* V at the Mo/β-Si₃N₄ coincidence phase boundary, (110) plane of Mo against (0001) plane of β-Si₃N₄, lowest-energy site, one solute atom per 1.05 nm², 15:2 surface unit cell match, twist angle 19.5°, Si₃N₄ strain 3.6% and 1.5%: r2SCAN meta-GGA (remark: an idealized interface, with no sites tried inside the Si3N4) nearest N neighbour distance from the V solute 2.02 Å, nearest Si neighbour distance from the V solute 2.57 Å, nearest Mo neighbour distance from the V solute 2.62 Å, net Bader charge of the V solute 1.13 e, local magnetic moment of the V solute from Hirshfeld analysis 0.00 μB, Voronoi volume V_V of solute V 13.5 Å^3